Simulation summary

## La3ZrIn12 [P4/mmm]
DFT (r2SCAN) results
interband part of Im ε(ω) at a photon energy of 3 eV: 9.6
interband part of Im ε(ω) at a photon energy of 5 eV: 8.8

## Y₂Mg₃Zn₃ [#160]
DFT (r2SCAN) results
real part of the relative permittivity at 633 nm: 3.2
ε2 at 633 nm: 15

## Pr₂CBr [#194]
DFT (r2SCAN) results
per-atom electron population of the occupied Pr(5d) states: 2.0
Pr 5d-band center vs. EF (occupied states): -2.34 eV
per-atom electron population of the occupied C(2p) states: 3.2
C 2p-band center vs. EF (occupied states): -1.82 eV
per-atom electron population of the occupied Br(4p) states: 5.3
Br 4p-band center vs. EF (occupied states): -5.88 eV

## GaV₄N₂S [#187]
DFT (r2SCAN) results
⟨q_Bader⟩(Ga): -0.71 e
⟨q_Bader⟩(V): 1.34 e
⟨q_Bader⟩(N): -1.75 e
⟨q_Bader⟩(S): -1.16 e